DFT results

r2SCAN gives an O atom (bonded to 1 In and 2 Zn; 3.01 Å from the defect) at an O vacancy (charge 0; the missing O was bonded to 2 In, 1 Ga and 1 Zn; nearest metals Ga at 1.4 Å, In at 2.0 Å, Zn at 2.5 Å, In at 2.7 Å and Zn at 3.2 Å) in amorphous form of InGaZnO₄ (remark: such values missed their lab check; a learned potential made the glass; the sign means little, as η is near 1) a quadrupole coupling C_Q of ¹⁷O of 4.33 MHz and a field-gradient asymmetry η of 0.93.
r2SCAN gives an O atom (bonded to 4 In at 2.12 to 2.20 Å) in amorphous form of In₂O₃ (no defects, quench #4) (remark: such values missed their lab check; a learned potential made the glass; the sign means little, as η is near 1) a quadrupole coupling C_Q of ¹⁷O of -1.71 MHz and a field-gradient asymmetry η of 0.96.